DD-RSH-CAM run on M'-type TaLuO₄, tantalum-on-lutetium antisite defect finished: (-2/-1) level relative to the valence band maximum = 6.14 eV, (-2/-1) level's depth below the conduction band minimum = 0.81 eV, (-3/-2) level relative to the valence band maximum = 6.30 eV, (-3/-2) level's depth below the conduction band minimum = 0.65 eV, (-4/-3) level relative to the valence band maximum = 6.86 eV, (-4/-3) level's depth below the conduction band minimum = 0.10 eV
DFT-HSE06 run on c-In₂O₃, tungsten-for-indium substitution (remark: at or just beyond a band edge in HSE06) finished: (+2/+3) level relative to the valence band maximum = 2.62 eV, (+2/+3) level's depth below the conduction band minimum = -0.01 eV
DFT-HSE06 run on Al₂Si₂O₇ [C2/c], silicon vacancy (remark: further charges may be stable) finished: (0/+2) level relative to the valence band maximum = 1.69 eV, (0/+2) level's depth below the conduction band minimum = 5.50 eV, (-2/0) level relative to the valence band maximum = 3.33 eV, (-2/0) level's depth below the conduction band minimum = 3.86 eV, (-3/-2) level relative to the valence band maximum = 3.63 eV, (-3/-2) level's depth below the conduction band minimum = 3.56 eV
DFT-HSE06 run on PtNa₂H₆ [Fm3̄m], sodium vacancy (remark: further charges may be stable) finished: (-1/+1) level relative to the valence band maximum = 2.00 eV, (-1/+1) level's depth below the conduction band minimum = 2.61 eV
DFT-HSE06 run on CaS₂C₂N₂ [C2/c], phosphorus-for-sulfur substitution finished: (-1/0) level relative to the valence band maximum = 2.22 eV, (-1/0) level's depth below the conduction band minimum = 2.38 eV
DD-RSH-CAM run on ordered Mg₀.₂₅Hg₀.₅Cd₀.₂₅Te [I4̄2m], lithium-for-magnesium substitution (remark: further charges may be stable) finished: (-1/+1) level relative to the valence band maximum = 0.19 eV, (-1/+1) level's depth below the conduction band minimum = 1.23 eV
DFT-HSE06 run on AgIn2SbTe2 [Cmc21], Sb on Te's site finished: (-1/0) level relative to the valence band maximum = 0.07 eV, (-1/0) level's depth below the conduction band minimum = 0.40 eV
r2SCAN with HSE06 band edges run on wurtzite AlN [P63mc], interstitial Mo (remark: further charges may be stable) finished: (0/+1) level relative to the valence band maximum = 3.74 eV, (0/+1) level's depth below the conduction band minimum = 1.86 eV
DD-RSH-CAM run on Ag₂CaO₄ [I4₁/a], oxygen self-interstitial finished: (0/+1) level relative to the valence band maximum = 1.16 eV, (0/+1) level's depth below the conduction band minimum = 1.81 eV
DFT-HSE06 run on ordered In₀.₈₇₅Ga₀.₁₂₅P [F4̄3m], phosphorus-on-indium antisite defect, Wyckoff position 4a (0, 0, 0) (remark: further charges may be stable) finished: (+1/+2) level relative to the valence band maximum = 1.05 eV, (+1/+2) level's depth below the conduction band minimum = 0.35 eV, (0/+1) level relative to the valence band maximum = 1.25 eV, (0/+1) level's depth below the conduction band minimum = 0.16 eV
DFT-HSE06 run on α-PbO2-type SnO₂ [Pbcn], aluminum-for-tin substitution (remark: further charges may be stable) finished: (-1/0) level relative to the valence band maximum = 1.20 eV, (-1/0) level's depth below the conduction band minimum = 1.93 eV
r2SCAN with HSE06 band edges run on Pb4Zr3TiO12 [I4mm], O vacancy, site 8d at 0.24 0 0.82 (remark: further charges may be stable; The perfect crystal gains by a distortion that a defect or a carrier set off in the larger supercell, so it is probably unstable at 0 K, and these numbers are for the undistorted form) finished: (0/+2) level relative to the valence band maximum = 2.67 eV, (0/+2) level's depth below the conduction band minimum = 0.61 eV
DFT-HSE06 run on Ruddlesden-Popper Ti₂Ca₃O₇, titanium self-interstitial finished: (+3/+4) level relative to the valence band maximum = 4.01 eV, (+3/+4) level's depth below the conduction band minimum = 0.05 eV
DFT-HSE06 run on YLaTe₃ [Cmcm], nitrogen-for-tellurium substitution, 4c (0, 0.91, 0.25) finished: (-1/0) level relative to the valence band maximum = 0.02 eV, (-1/0) level's depth below the conduction band minimum = 0.55 eV
r2SCAN+rVV10 with HSE06 band edges run on ZnTe, zinc-on-tellurium antisite defect finished: (-2/-1) level relative to the valence band maximum = 1.83 eV, (-2/-1) level's depth below the conduction band minimum = 0.49 eV
r2SCAN with HSE06 band edges run on BaSi6N8 [Imm2], interstitial H (remark: further charges may be stable) finished: (-1/+1) level relative to the valence band maximum = 3.04 eV, (-1/+1) level's depth below the conduction band minimum = 1.47 eV
r2SCAN+rVV10 with HSE06 band edges run on ordered CdSe₀.₂₅S₀.₇₅ [R3m], selenium-on-cadmium antisite defect, Wyckoff position 3a (0, 0, 0.5) (remark: further charges may be stable) finished: (0/+1) level relative to the valence band maximum = 0.37 eV, (0/+1) level's depth below the conduction band minimum = 1.34 eV, (-1/0) level relative to the valence band maximum = 1.55 eV, (-1/0) level's depth below the conduction band minimum = 0.16 eV
DFT-HSE06 run on RbMoO₆I [Pna2₁], oxygen vacancy, Wyckoff position 4a (0.06, 0.52, 0.97) (remark: further charges may be stable) finished: (+1/+2) level relative to the valence band maximum = 2.57 eV, (+1/+2) level's depth below the conduction band minimum = 1.19 eV
DFT-HSE06 run on ZnBaO₂ [P3₁21], manganese-for-zinc substitution finished: (+2/+3) level relative to the valence band maximum = 0.46 eV, (+2/+3) level's depth below the conduction band minimum = 3.48 eV, (+1/+2) level relative to the valence band maximum = 0.79 eV, (+1/+2) level's depth below the conduction band minimum = 3.15 eV, (0/+1) level relative to the valence band maximum = 1.88 eV, (0/+1) level's depth below the conduction band minimum = 2.05 eV
r2SCAN with HSE06 band edges run on NbLiO₂ [R3m], oxygen vacancy, Wyckoff position 3a (0, 0, 0.59) finished: (-1/0) level relative to the valence band maximum = 1.65 eV, (-1/0) level's depth below the conduction band minimum = 0.80 eV, (-2/-1) level relative to the valence band maximum = 2.12 eV, (-2/-1) level's depth below the conduction band minimum = 0.33 eV
DFT-r2SCAN run on zinc-blende GaAs [F-43m], Sn on Ga's site next to a vacancy of Ga (remark: Sn_Ga–v_Ga can rearrange into a lower defect) finished: (-1/0) level relative to the valence band maximum = 0.14 eV, (-2/-1) level relative to the valence band maximum = 0.34 eV
DFT-HSE06 run on CuDy₃GeSe₇ [P6₃], copper-on-dysprosium antisite defect (remark: further charges may be stable; 4f levels left out) finished: (-1/0) level relative to the valence band maximum = 0.11 eV, (-1/0) level's depth below the conduction band minimum = 1.92 eV, (-2/-1) level relative to the valence band maximum = 0.95 eV, (-2/-1) level's depth below the conduction band minimum = 1.09 eV
DFT-HSE06 run on NdPS [Pnma], sulfur vacancy, 4c (0.48, 0.25, 0.69) (remark: 4f levels left out) finished: (+1/+2) level relative to the valence band maximum = 0.70 eV, (+1/+2) level's depth below the conduction band minimum = 0.06 eV, (0/+1) level relative to the valence band maximum = 0.75 eV, (0/+1) level's depth below the conduction band minimum = 0.02 eV
PBE0 run on beta-Si₃N₄, complex formed by a boron-for-silicon substitution and a nitrogen vacancy (remark: B_Si–v_N(-2) has rearranged away from the named sites; B_Si–v_N(-4) can rearrange into a lower defect; the host may rearrange around B_Si–v_N(-4); B_Si–v_N(-4) may not be converged) finished: (-4/-2) level relative to the valence band maximum = 6.14 eV
DFT-HSE06 run on WOBr₄ [I4], niobium-for-tungsten substitution (remark: further charges may be stable) finished: (-1/0) level relative to the valence band maximum = 0.81 eV, (-1/0) level's depth below the conduction band minimum = 0.99 eV
r2SCAN+rVV10 with HSE06 band edges run on W7MoSe16 [P-6m2], Fe on W's site, site 3k at 0.83 0.17 0.5 finished: (0/+1) level relative to the valence band maximum = 0.21 eV, (0/+1) level's depth below the conduction band minimum = 1.27 eV, (-1/0) level relative to the valence band maximum = 0.88 eV, (-1/0) level's depth below the conduction band minimum = 0.60 eV, (-2/-1) level relative to the valence band maximum = 1.21 eV, (-2/-1) level's depth below the conduction band minimum = 0.27 eV
r2SCAN with HSE06 band edges run on ZrPO₄F [C2/c], zirconium self-interstitial (remark: further charges may be stable) finished: (+3/+4) level relative to the valence band maximum = 3.10 eV, (+3/+4) level's depth below the conduction band minimum = 3.04 eV, (+2/+3) level relative to the valence band maximum = 3.46 eV, (+2/+3) level's depth below the conduction band minimum = 2.67 eV, (+1/+2) level relative to the valence band maximum = 4.72 eV, (+1/+2) level's depth below the conduction band minimum = 1.41 eV
r2SCAN with HSE06 band edges run on Mo2O4(P2O7) [Pnma], W on Mo's site, site 4c at -0.0 0.25 0.22 finished: (0/+1) level relative to the valence band maximum = 1.14 eV, (0/+1) level's depth below the conduction band minimum = 3.08 eV
DFT-HSE06 run on GaAlO3 [Pna21], Si on Ga's site, site 4a at 0.18 0.15 0 (remark: further charges may be stable) finished: (0/+1) level relative to the valence band maximum = 5.26 eV, (0/+1) level's depth below the conduction band minimum = 0.02 eV
r2SCAN with HSE06 band edges run on RuTaAs [F4̄3m], tantalum vacancy finished: (0/+1) level relative to the valence band maximum = 0.87 eV, (0/+1) level's depth below the conduction band minimum = 0.46 eV, (-1/0) level relative to the valence band maximum = 0.92 eV, (-1/0) level's depth below the conduction band minimum = 0.40 eV, (-2/-1) level relative to the valence band maximum = 0.95 eV, (-2/-1) level's depth below the conduction band minimum = 0.38 eV
r2SCAN with HSE06 band edges run on Sr₂CN₂Cl₂ [C2/m], strontium vacancy finished: (-2/-1) level relative to the valence band maximum = 2.13 eV, (-2/-1) level's depth below the conduction band minimum = 3.33 eV
DFT-HSE06 run on SrBe3O4 [P-62c], Li on Be's site, site 4f at 1/3 2/3 0.57 (remark: further charges may be stable) finished: (0/+1) level relative to the valence band maximum = 0.75 eV, (0/+1) level's depth below the conduction band minimum = 4.97 eV, (-1/0) level relative to the valence band maximum = 0.90 eV, (-1/0) level's depth below the conduction band minimum = 4.83 eV